Task: estimate the rev-vdW-DF2 result for TiSe3 (P21/m, #11).
Answer: V/N 21.3 Å^3/atom